Ge2S2Se3SnTe, two-dimensional (2D) nanosheet, constrained to the SnPt2TeS2Se3 lattice; r2SCAN (remark: doubtful); workfunction: 5.68 eV
ordered W0.5Mo0.5Te2, two-dimensional (2D) nanosheet; r2SCAN; workfunction: 4.62 eV
ZrSnSe4, sheet, +4.8% uniaxial strain in its plane, at right angles to a shortest lattice vector; PBEsol (remark: doubtful); workfunction: 5.80 eV
FeS, two-dimensional (2D) nanosheet; PBEsol; workfunction: 4.88 eV
IrO2, sheet, +0.5% biaxial strain in its plane; r2SCAN+SOC; workfunction: 6.60 eV
CrNbS4, two-dimensional (2D) nanosheet; PBE (remark: not the ground state); workfunction: 5.74 eV
CuBr2, sheet; MS2; workfunction: 6.00 eV
S2Se2SnTi, two-dimensional (2D) nanosheet; PBEsol (remark: doubtful); workfunction: 5.83 eV